First-principles data

DFT-r2SCAN run on monoclinic Ga4CdP4S in Cm finished: calculated largest energy gap near the Fermi level = 1.899 eV, calculated occupied-unoccupied gap = 1.899 eV
DFT-r2SCAN run on monoclinic Al3Ga3P2As4 in Pm, Sn_As (site 4 of 4), 1 in 8 finished: calculated largest energy gap near the Fermi level = 0.598 eV, calculated occupied-unoccupied gap = 0.000 eV
DD-r²SCANH run on tetragonal InCs2F5 in P4/mmm, V_In[0], 32-atom cell (remark: doubtful) finished: calculated largest energy gap near the Fermi level = 3.415 eV
DD-r²SCANH run on MgCd2HgSe4 in Pmm2, neutral Cd-on-Hg antisite, 32-atom cell finished: calculated largest energy gap near the Fermi level = 1.577 eV, calculated occupied-unoccupied gap = 1.577 eV